First-principles data

With HSE06 at r2SCAN's lattice, we obtain for N on O's site next to a vacancy of Al in rhombohedral LaAlO3 (R-3c) (charge +2, C1 symmetry) an interatomic distance d_N–O from the defect N, averaged over 2 adjacent O atoms of 1.247 Å.